Compound & Space group & System & Functional & Remark & Result \\
\hline
monoclinic ZrO2 & P21/c & Cu on Zr's site, charge +1, spin 1, about C1 symmetry, nucleus: Zr with 7 O at 2.07 to 2.19 Å, 4.46 Å from the atom with the most spin & PBEsol on HSE06 geometries & a lower, rearranged state exists & Voronoi atomic spin population ρ -0.016 electrons \\
the gas-phase dissociative ionization e⁻ + ZnMe(GeH3) → ZnMe + GeH3⁺ + 2 e⁻ & - & - & B2GP-PLYP-D3(BJ)//ωB97X-D3(BJ) & not checked against measurements & thermodynamic threshold (T = 0 K) 10.81 eV \\
initially bare Si0.5Ge0.5(100), with buckled dimers (p(2×2)), after adsorbing 1.6 HF per nm² & - & 1.23 nm^2 surface supercell & r2SCAN+rVV10 & from a provisional projection; one random arrangement of the alloy & mean back-bond ICOHP before the modification step for surface silicon that takes up 1 added F (only bonds to germanium and silicon that remain intact) -5.57 eV; ICOHP averaged over the intact back bonds from surface Si carrying 1 added F to its Ge and Si neighbors, after modification -5.14 eV \\
a-InGaZnO₄ & - & O atom (neighbours Ga at 1.91 Å (which has 5 O), Zn at 1.91 Å (4 O), Ga at 1.92 Å (4 O); 3.11 Å from the defect) at an O vacancy (charge +1; the missing O was bonded to 1 In, 1 Ga and 2 Zn; nearest metals Zn at 1.6 Å, Ga at 1.9 Å, Zn at 2.3 Å, In at 3.0 Å and Ga at 3.2 Å) & DFT (r2SCAN) & not checked against measurements; a learned potential made the glass; the structure isn't a minimum in HSE06; this form is never the stable one in HSE06 & contact hyperfine parameter for O-17 -65.0 MHz; principal value of A(¹⁷O) with the smallest magnitude -47.0 MHz; principal value of A(¹⁷O) with the second-largest magnitude -48.0 MHz; ¹⁷O hyperfine principal value (largest in magnitude) -100 MHz \\
a-InGaO (In:Ga = 1:1) & - & In atom (neighbours O at 2.13, 2.22, 2.30, 2.36, 2.36 and 2.54 Å; H at 1.95 Å; nearest metal Ga at 3.19 Å; 1.95 Å from the defect) at an O vacancy holding two H (charge 0; as two H on metals; the missing O was bonded to 1 In and 2 Ga; nearest metals Ga at 1.9 Å, Ga at 2.0 Å, In at 2.2 Å, In at 3.2 Å and Ga at 3.2 Å) & LAK ΔSCF on r2SCAN geometries & not checked against measurements; a learned potential made the glass & core-electron binding energy shift ΔCEBE of In 3d from the In mean in the defect-free film 0.30 eV \\
palladium–tin neutral-atom pair in isolation & - & b = 0 trajectory on the lowest electronic state found, as a function of relative translational energy & scalar-relativistic PBE0 & not checked against measurements & minimum approach distance at an energy of 1000 eV 0.712 Å; minimum approach distance at an energy of 3000 eV 0.515 Å \\
CH3NCH2 adsorbed on Al-terminated Al3Ta(110) & - & - & optB88-vdW//rev-vdW-DF2 & the same calculation in rev-vdW-DF2 missed its lab check on binding energies & harmonic-oscillator adsorption free energy at 10 Pa, 200 °C -0.23 eV; harmonic-oscillator adsorption free energy at 10 Pa, 300 °C 0.04 eV; harmonic-oscillator adsorption free energy at 10 Pa, 400 °C 0.32 eV \\
conversion of adsorbed Al(C₂H₅)₂ and adsorbed RhCl(PF₃)₂ into adsorbed Al(C₂H₅)₂Cl and adsorbed Rh(PF₃)₂ on Al/Rh-terminated RhAl(110) & - & - & harmonic transition-state theory on r2SCAN+rVV10//rev-vdW-DF2 & the same calculation in rev-vdW-DF2 missed its lab check on barriers; only an estimate, as no saddle converged & log10 of the forward rate constant in site⁻¹ s⁻¹ at 200 °C and unit coverages 7.0; log10 of the forward rate constant in site⁻¹ s⁻¹ at 300 °C and unit coverages 8.0; log10 of the forward rate constant in site⁻¹ s⁻¹ at 400 °C and unit coverages 8.7; log10 of the reverse rate constant in s⁻¹ at 300 °C, per site at unit coverages 0.9 \\
SiCl₃N(C(CH₃)(NCH₃))(CH₃) at the Si-terminated NiSi₂ (111) surface & - & - & rev-vdW-DF2 & a lower, chelated state may have been missed & nearest surface Si distance from adsorbate N 1.96 Å; longest intra-adsorbate C-N bond length 1.48 Å; C-C bond length of the adsorbed species 1.50 Å; r(N–Si) within the adsorbate 1.77 Å; longest intra-adsorbate Si-Cl bond length 2.05 Å \\
interstitial hydrogen close to the interface between Al₂O₃ and GaN(0001) & - & depth 5.1 Å in amorphous Al₂O₃ from interface 1 (Ga-polar (0001) GaN/a-Al₂O₃), q = +1: bonded to 1 O, q = -1: bonded to 1 Al & TASK & one site in one model; shallow levels aren't counted; includes a wider rearrangement of the stack & thermodynamically stable charge state for E_F at the GaN valence band maximum 1 e; stable charge state for the Fermi level at the GaN conduction band minimum -1 e \\
2H-MoTe₂ & - & ruthenium atom occupying a molybdenum lattice site & r2SCAN+rVV10 with HSE06 band edges & a charge may not be stable & highest thermodynamically stable charge state 2 e \\
ScSi & Cmcm, no. 63 & no deviation from stoichiometry & PBEsol + transition-state theory with r2SCAN vibrations & the same calculation in r2SCAN missed its lab check on diffusion in compounds; a lower path may exist & Arrhenius activation energy of the c-axis mass-transport diffusion coefficient of complete formula units (not a tracer coefficient) at 300 °C 4.51 eV; log10[D_f.u. (cm² s⁻¹)] for net mass transport, not tracer diffusion, at 100 °C, ∥ c -61.0; log10[D_f.u. (cm² s⁻¹)] for net mass transport, not tracer diffusion, at 300 °C, ∥ c -39.7; log10[D_f.u. (cm² s⁻¹)] for net mass transport, not tracer diffusion, at 400 °C, ∥ c -33.8 \\